r²SCAN run on hexagonal VMo₂N₃ (P6̄m2, no. 187) finished: rigidity modulus = 258 GPa, E = 628 GPa
r²SCAN run on GdPd3 (Pm-3m) finished: rigidity modulus = 57 GPa, E = 149 GPa
r²SCAN run on hexagonal HfZrO₂ (P6̄, no. 174) finished: rigidity modulus = 133 GPa, E = 331 GPa
r²SCAN run on tetragonal GdAgSn₂ (P4/mmm, no. 123) finished: rigidity modulus = 29 GPa, E = 77 GPa
r²SCAN run on SrIr2GeAs (P4/nmm) finished: rigidity modulus = 42 GPa, E = 104 GPa
r²SCAN run on orthorhombic ScCoSi₂ (Cmcm, no. 63) finished: rigidity modulus = 98 GPa, E = 242 GPa
r²SCAN run on rhombohedral Sc₃Ni₂Cu₅Zn₄ (R3̄m, no. 166) finished: rigidity modulus = 39 GPa, E = 106 GPa
r2SCAN+rVV10 run on TlNb2O4N (P21/m) finished: rigidity modulus = 31 GPa, E = 81 GPa
r2SCAN+rVV10 run on rhombohedral Rb₂NaAu₃Bi₂ (R3̄m, no. 166) finished: rigidity modulus = 11.4 GPa, E = 29.5 GPa
r²SCAN run on tetragonal CoNi₄Zn₂Al₃ (P4/mmm, no. 123) finished: rigidity modulus = 67 GPa, E = 178 GPa
GGA-PBE run on orthorhombic CrVO₄ (Cmmm, no. 65) finished: rigidity modulus = 114 GPa, E = 293 GPa
r²SCAN run on tetragonal SrNiSi₃ (I4mm, no. 107) finished: rigidity modulus = 63 GPa, E = 155 GPa
r²SCAN run on hexagonal NbCoGe (P6₃mc, no. 186), non-spin-polarized finished: rigidity modulus = 98 GPa, E = 248 GPa
r²SCAN run on hexagonal CeIrPb (P6̄2m, no. 189) finished: rigidity modulus = 41.6 GPa, E = 110 GPa
r²SCAN run on rhombohedral AgCoCl₃ (R3̄c, no. 167) finished: rigidity modulus = 19 GPa, E = 52 GPa
r2SCAN+rVV10 run on trigonal Cr₄As₂O₉ (P321, no. 150) finished: rigidity modulus = 36 GPa, E = 89 GPa
r²SCAN run on ScIr3 (P4/mmm) finished: rigidity modulus = 132 GPa, E = 338 GPa
r²SCAN run on orthorhombic Zr₂MnIrSi₂ (Pmn2₁, no. 31) finished: rigidity modulus = 98.1 GPa, E = 247 GPa
r²SCAN run on γ-Na₂MoO₄ finished: rigidity modulus = 14.7 GPa, E = 39 GPa
r²SCAN run on Ni2ZnGe (Fm-3m) finished: rigidity modulus = 42 GPa, E = 117 GPa
r²SCAN run on ThCr2Si2-type BaZn₂P₂ finished: rigidity modulus = 33.2 GPa, E = 84 GPa
r²SCAN run on PdPtSe2 (P42/m) finished: rigidity modulus = 32 GPa, E = 87 GPa
r2SCAN+rVV10 run on orthorhombic BaAlO₂I (C222₁, no. 20) finished: rigidity modulus = 25 GPa, E = 61 GPa
r2SCAN+U run on rhombohedral NiPtCl₆ (R3̄, no. 148) finished: rigidity modulus = 26.8 GPa, E = 67 GPa
r2SCAN+rVV10 run on calcite LuBO3 (R-3c) finished: rigidity modulus = 71 GPa, E = 185 GPa
GGA-PBE run on orthorhombic TaFeP (Pnma, no. 62) finished: rigidity modulus = 144 GPa, E = 366 GPa
r²SCAN run on cubic TiBe₄Al (F4̄3m, no. 216) finished: rigidity modulus = 29 GPa, E = 80 GPa
r²SCAN run on trigonal NbBe₂C₂ (P3̄m1, no. 164) finished: rigidity modulus = 231 GPa, E = 531 GPa
r²SCAN run on hexagonal LiBe₆ (P6̄m2, no. 187) finished: rigidity modulus = 87 GPa, E = 201 GPa
r2SCAN+rVV10 run on B2O3 (Cmcm) finished: rigidity modulus = 47 GPa, E = 113 GPa [measured: B2O3 (amorphous, glass): shear modulus = 6.7 GPa (ultrasonic), Young's modulus = 17.4 GPa (ultrasonic)]
r²SCAN run on GdPtSn (F-43m) finished: rigidity modulus = 30 GPa, E = 82 GPa
r²SCAN run on rhombohedral Li₂MnNi₄In₃ (R3m, no. 160) finished: rigidity modulus = 49 GPa, E = 126 GPa